Calculated properties

Q: What does PBEsol give for TiCd2 (P-3m1)?
A: The formation energy from the elements is 0.06 eV atom⁻¹.

Q: What does r²SCAN give for Be$_4$Ge$_{19}$Sr$_4$ (I$\bar{4}$3m)?
A: The formation energy from the elements is -0.23 eV atom⁻¹.

Q: What does r²SCAN+rVV10 give for AgS (Pnnm)?
A: The formation energy from the elements is 0.02 eV atom⁻¹.

Q: What does r²SCAN+rVV10 give for Ba$_4$CsO$_{18}$Ru$_4$Sr$_2$Ti (P$\bar{3}$m1)?
A: The formation energy from the elements is -2.33 eV atom⁻¹.

Task: estimate the r²SCAN result for GeO$_6$Pb$_2$Ti (Fm$\bar{3}$m).
Answer: formation energy from the elements -2.02 eV atom⁻¹

Q: What does r²SCAN+U give for B$_2$CoHfO$_6$ (R$\bar{3}$)?
A: The formation energy from the elements is -2.77 eV atom⁻¹.

Q: What does r²SCAN+U give for O$_4$Sr$_2$V (I4/mmm)?
A: The formation energy from the elements is -3.01 eV atom⁻¹.

Q: What does r²SCAN+U give for GeO$_{32}$TiW$_7$Y$_7$ (P1)?
A: The formation energy from the elements is -2.86 eV atom⁻¹.